orthorhombic Fe9Pt2Ge (Cmmm, no. 65), -1% strain applied along the [100] axis / GGA-PBE / theoretical E_g 0.00 eV
tetragonal RbNi2As2 (I4/mmm, no. 139) / SCAN / theoretical E_g 0.00 eV
tetragonal BaSnZr2O6 (I-42m, no. 121) / HSE06@PBE / theoretical E_g 3.92 eV
trigonal W3MoSe4Te4 (P3m1, no. 156), (0001) biaxial strain, ε = -3% / HSE06@PBE / theoretical E_g 0.99 eV